crystal  system  theory  remark  result
bare C54-phase TiSi2(001)  reaction MoO2Cl2 → MoOCl2* + O* at a full inhibitor layer of pyridine (bound by pyridine → C5H4N* + H*; 3.8 per nm²), A = 1.57 nm², P = 10 Pa  transition-state theory on rev-vdW-DF2//r²SCAN+rVV10  not checked against measurements; a lower path may exist; from a constrained structure, not a true saddle; the adsorbed precursor is ionized, so this holds only at about one per cell; the rate leaves out the wait in a deeper state, so may be far too fast; the slab has a lower form; the top may be a constrained point on the way into the layer; with estimated vibrations  activation energy of the reaction from the adsorbed state, from the local Arrhenius slope at 400 °C 0.29 eV; base-10 logarithm of the unimolecular rate constant from the adsorbed state in s⁻¹ at 400 °C 10.0; log10 of the site-normalised forward rate (s⁻¹) at 400 °C, reverse step neglected 4.0
H-terminated Si(110) (one H per top-layer Si atom)  reaction Si-H* + Si2H6 → Si-SiH3* + SiH4, A = 1.25 nm², P = 10 Pa  transition-state theory on rev-vdW-DF2//r²SCAN+rVV10  this method missed its lab check on sticking probabilities  activation energy of the reaction from the adsorbed state, from the local Arrhenius slope at 250 °C 2.26 eV; base-10 logarithm of the unimolecular rate constant from the adsorbed state in s⁻¹ at 250 °C -10.5; log10 of the reverse rate constant in s⁻¹ at 250 °C -12.8; log10 of the reactive sticking coefficient at 250 °C -23.9
bare TiN(100) slab  reaction MoCp2H2 → MoH2(C5H5)* + C5H5* (MoCp2H2 = bis(cyclopentadienyl)dihydridomolybdenum) at a full inhibitor layer of bis(dimethylamino)dimethylsilane (bound by SiMe2(NMe2)2 → SiC4H12N* + C2H6N*; 1.1 per nm²), A = 1.78 nm², P = 10 Pa  transition-state theory on r²SCAN+rVV10  not checked against measurements; its electronic state is in doubt; with estimated vibrations  activation energy of the reaction from the adsorbed state, from the local Arrhenius slope at 250 °C 1.99 eV; base-10 logarithm of the Arrhenius A factor for reaction from the adsorbed precursor state in s⁻¹ at 250 °C 12.3; base-10 logarithm of the unimolecular rate constant from the adsorbed state in s⁻¹ at 250 °C -6.8
AlN(0001), with NH2 on three in four of the top Al atoms and NH3 on the rest  reaction N-H* + Ru(EtCp)(NC4H4) → N-Ru(EtCp)* + pyrrole (Ru(EtCp)(NC4H4) = (ethylcyclopentadienyl)(pyrrolyl)ruthenium), 1.00 nm² cell, gas at 10 Pa  transition-state theory on HSE06-D3(BJ)//r²SCAN+rVV10  r2SCAN+rVV10 missed its lab check on sticking probabilities; a higher saddle may lie on the way; other bonds change too; the polar slab has an unscreened field  activation energy of the reaction from the adsorbed state, from the local Arrhenius slope at 250 °C 2.35 eV; base-10 logarithm of the unimolecular rate constant from the adsorbed state in s⁻¹ at 250 °C -9.0; log10 of the reverse rate constant in s⁻¹ at 250 °C 5.9; log10 of the reactive sticking coefficient at 250 °C -19.6
a-HfO2 with a surface OH coverage of 6.7 per nm²  reaction O-H* + HfCp(NMe2)3 → O-Hf(C5H5)(NMe2)2* + HNMe2 (HfCp(NMe2)3 = (cyclopentadienyl)tris(dimethylamido)hafnium) at a full inhibitor layer of acetic acid (bound by AcOH + OH* → C2H3O2* + H2O; 6.7 per nm²), less one molecule per cell,, A = 1.19 nm², P = 10 Pa  transition-state theory on ωB97M-V//r²SCAN+rVV10  not checked against measurements; a surface atom is drawn up, over an unknown barrier; from a constrained structure, not a true saddle; one patch of a glass that a learned potential made; the top may be a constrained point on the way into the layer; with estimated vibrations  activation energy of the reaction from the adsorbed state, from the local Arrhenius slope at 250 °C 2.54 eV; base-10 logarithm of the unimolecular rate constant from the adsorbed state in s⁻¹ at 250 °C -16.3; log10 of the reactive sticking coefficient at 250 °C -27.9
bare ruthenium(0001)  reaction Ru(EtCp)2 → C14H17Ru* + H* (by C-H scission; Ru(EtCp)2 = bis(ethylcyclopentadienyl)ruthenium) at a full inhibitor layer of butanoic acid (bound by nPrCOOH → C4H7O2* + ½ H2; 6.3 per nm²), less one molecule per cell,, A = 1.57 nm², P = 10 Pa  transition-state theory on optB88-vdW//r²SCAN+rVV10  not checked against measurements; an unconfirmed saddle; the inhibitors move aside, over an unknown barrier; with estimated vibrations  activation energy of the reaction from the adsorbed state, from the local Arrhenius slope at 250 °C 2.12 eV; base-10 logarithm of the unimolecular rate constant from the adsorbed state in s⁻¹ at 250 °C -7.6; log10 of the reverse rate constant in s⁻¹ at 250 °C 8.5; log10 of the reactive sticking coefficient at 250 °C -20.2
bare molybdenum(110)  reaction Mo(NMe2)4 → C8H23MoN4* + H* (by C-H scission; Mo(NMe2)4 = tetrakis(dimethylamido)molybdenum) at a full inhibitor layer of acetylacetone (enol) (bound by Hacac → C5H7O2* + ½ H2; 3.3 per nm²), A = 1.54 nm², P = 10 Pa  transition-state theory on r²SCAN+rVV10  not checked against measurements; an unconfirmed saddle; with estimated vibrations  activation energy of the reaction from the adsorbed state, from the local Arrhenius slope at 250 °C 2.15 eV; base-10 logarithm of the Arrhenius A factor for reaction from the adsorbed precursor state in s⁻¹ at 250 °C 9.4; base-10 logarithm of the unimolecular rate constant from the adsorbed state in s⁻¹ at 250 °C -11.3; log10 of the reactive sticking coefficient at 250 °C -24.0
bare W(110)  reaction [C4H9N]H* + HfCl4 → [C4H9N]HfCl3* + HCl at a full inhibitor layer of butylamine (bound by BuNH2 → C4H10N* + ½ H2; 6.1 per nm²), less one molecule per cell,, 1.48 nm² cell, gas at 10 Pa  transition-state theory on r²SCAN+rVV10  not checked against measurements; from a constrained structure, not a true saddle; the top may be a constrained point on the way into the layer; with estimated vibrations  activation energy of the reaction from the adsorbed state, from the local Arrhenius slope at 250 °C 2.01 eV; base-10 logarithm of the Arrhenius A factor for reaction from the adsorbed precursor state in s⁻¹ at 250 °C 12.1; base-10 logarithm of the unimolecular rate constant from the adsorbed state in s⁻¹ at 250 °C -7.2; log10 of the reactive sticking coefficient at 250 °C -20.6
methyl-functionalized amorphous SiO2 (model of SiOCH) with 2.8 Si-CH3/nm² and 1.4 OH/nm²  reaction O-H* + Ru(EtCp)(dmpd) → O-Ru(EtCp)* + Hdmpd (Ru(EtCp)(dmpd) = (2,4-dimethylpentadienyl)(ethylcyclopentadienyl)ruthenium), A = 1.45 nm², P = 10 Pa  transition-state theory on rev-vdW-DF2//r²SCAN+rVV10  this method missed its lab check on sticking probabilities; one patch of a glass that a learned potential made; the saddle may be that of another motion; the slab may have a lower form  activation energy of the reaction from the adsorbed state, from the local Arrhenius slope at 250 °C 1.26 eV; base-10 logarithm of the unimolecular rate constant from the adsorbed state in s⁻¹ at 250 °C 0.9; log10 of the reverse rate constant in s⁻¹ at 250 °C 4.4; log10 of the site-normalised forward rate (s⁻¹) at 250 °C, reverse step neglected -6.4
a-Al2O3 with a surface OH coverage of 7.2 per nm²  reaction C4H12NOSi* + H2 → C4H13NOSi + H* at a full inhibitor layer of bis(dimethylamino)dimethylsilane (bound by SiMe2(NMe2)2 + H* → SiC4H12N* + C2H7N; 1.8 per nm²), A = 1.11 nm², P = 10 Pa  transition-state theory on optB88-vdW//r²SCAN+rVV10  r2SCAN+rVV10 missed its lab check on layers' densities and losses; an unconfirmed saddle; one patch of a glass that a learned potential made; the slab has a lower form; with estimated vibrations  activation energy of the reaction from the adsorbed state, from the local Arrhenius slope at 250 °C 1.97 eV; base-10 logarithm of the unimolecular rate constant from the adsorbed state in s⁻¹ at 250 °C -5.9; log10 of the reactive sticking coefficient at 250 °C -21.6
amorphous Si3N4 with 4.3 NH2 and 4.3 NH per nm²  reaction N-H* + HfCp2Me2 → N-Hf(C5H5)2Me* + CH4 (HfCp2Me2 = bis(cyclopentadienyl)dimethylhafnium) at a full inhibitor layer of butanal (bound by butanal → C4H8O*; 0.9 per nm²), 1.16 nm² cell, gas at 10 Pa  transition-state theory on r²SCAN+rVV10  not checked against measurements; its edge-sharing tetrahedra may be unusually reactive; one patch of a glass that a learned potential made; the slab has a lower form; with estimated vibrations  activation energy of the reaction from the adsorbed state, from the local Arrhenius slope at 250 °C 0.87 eV; base-10 logarithm of the Arrhenius A factor for reaction from the adsorbed precursor state in s⁻¹ at 250 °C 10.9; base-10 logarithm of the unimolecular rate constant from the adsorbed state in s⁻¹ at 250 °C 2.5; log10 of the reverse rate constant in s⁻¹ at 250 °C -7.1; log10 of the reactive sticking coefficient at 250 °C -7.8
hydroxylated m-ZrO2(-111) with 4.5 × 10¹⁴ bridging OH/cm²  reaction C6H6N* + H2O → aniline + OH* at a full inhibitor layer of aniline (bound by aniline + OH* → C6H6N* + H2O; 2.3 per nm²), A = 1.33 nm², P = 10 Pa  transition-state theory on HSE06-D3(BJ)//r²SCAN+rVV10  r2SCAN+rVV10 missed its lab check on layers' densities and losses  activation energy of the reaction from the adsorbed state, from the local Arrhenius slope at 250 °C 0.31 eV; base-10 logarithm of the unimolecular rate constant from the adsorbed state in s⁻¹ at 250 °C 9.8; log10 of the reverse rate constant in s⁻¹ at 250 °C 9.0; Arrhenius activation energy for desorption of the gaseous product at 250 °C 1.31 eV; lg(k_des/s⁻¹) for gaseous product desorption, T = 250 °C 5.8; log10 of the reactive sticking coefficient at 250 °C -2.2